Calculations on H₅NI₂ (space group Imm2) with rVV10 yield an effective mass of electrons of 0.31 m_0.